DFT results

ZrTiGaC (Pm), 1 + 1 superlattice
functional: DFT (r2SCAN)
average DOS within approximately ±0.4 eV of the Fermi level: 0.403 states/eV per atom

MgCoNiIn (F-43m)
functional: WC
average DOS within approximately ±0.4 eV of the Fermi level: 0.662 states/eV per atom
highest spin moment of any atom: 0.082 Bohr magnetons